* rhombohedral Cs3GaF6 (R-3, No. 148), oxygen atom occupying a fluorine lattice site (OF), 1 out of 24: r2SCAN meta-GGA total spin magnetic moment of the cell 1 μ_B, maximum local spin moment 0.835 μ_B
* tetragonal Na4BeAlSi4O12Cl (I-4, No. 82), neutral silicon interstitial (Si_i), 46-site supercell: optB86b-vdW total spin magnetic moment of the cell 2 μ_B, maximum local spin moment 0.494 μ_B